r2SCAN predicts that LaNiCu2 (R3m) has an interband contribution to ε2 at 3 eV of 11 and an interband contribution to ε2 at 5 eV of 5.2.